## Au3BiI6 in R3, No. 146
HSE06 hybrid DFT results
calculated least direct gap: 2.77 eV